r2SCAN+rVV10 predicts that a neutral Te monovacancy in TlSe-type thallium indium ditelluride has an energy to create a vacancy of the most electronegative constituent of 2.08 eV and a total magnetic moment change ΔM upon vacancy formation of 0.00 μB.

r2SCAN+U gives a neutral O vacancy in LiFeO2 [I-42d] an energy to create a vacancy of the most electronegative constituent of 4.17 eV and a total magnetic moment change ΔM upon vacancy formation of 0.00 μB.

r2SCAN meta-GGA gives a neutral O monovacancy in 4H-barium manganite [#194] an energy to create a vacancy of the most electronegative constituent of 2.53 eV and a total magnetic moment change ΔM upon vacancy formation of 0.00 μB.

r2SCAN meta-GGA gives a neutral O monovacancy in La2CrMoO6 [#14] an energy to create a vacancy of the most electronegative constituent of 5.47 eV and a total magnetic moment change ΔM upon vacancy formation of 0.00 μB.

r2SCAN meta-GGA gives a neutral O monovacancy in KGaTeO5 [#2] an energy to create a vacancy of the most electronegative constituent of 2.24 eV and a total magnetic moment change ΔM upon vacancy formation of 0.00 μB.